## Hf2ZnN (P63/mmc)
r2SCAN, harmonic results
lowest zone-center optical phonon frequency from r2SCAN (imaginary modes shown as negative): 48 cm^-1
r2SCAN frequency of the highest-lying Γ phonon before the LO-TO correction: 542 cm^-1
r2SCAN minimum phonon frequency ω_min over cell-doubling modes (< 0 if imaginary): 31 cm^-1
frequency of the most unstable phonon mode from r2SCAN (negative, or 0 if all modes are stable): 0 cm^-1
maximum phonon wavenumber at the r2SCAN level: 557 cm^-1
first moment of the normalized r2SCAN phonon density of states: 226 cm^-1

## SrAl2Sb2O7 (R32)
r2SCAN, harmonic results
lowest zone-center optical phonon frequency from r2SCAN (imaginary modes shown as negative): 53 cm^-1
r2SCAN frequency of the highest-lying Γ phonon before the LO-TO correction: 981 cm^-1
r2SCAN minimum phonon frequency ω_min over cell-doubling modes (< 0 if imaginary): 33 cm^-1
frequency of the most unstable phonon mode from r2SCAN (negative, or 0 if all modes are stable): 0 cm^-1
maximum phonon wavenumber at the r2SCAN level: 1006 cm^-1
first moment of the normalized r2SCAN phonon density of states: 380 cm^-1